Computed values

* Ru(0001) with O preadsorbed in 25% of the hcp hollows (2×2) after an uptake of 15.9 × 10¹⁴ Cl atoms/cm², 1.01 nm² cell: RPBE//r²SCAN+rVV10 (remark: a rebuilt layer, which a real surface needn't reach; r2SCAN+rVV10 missed its lab check on level shifts) change in work function from the unmodified surface 1.13 eV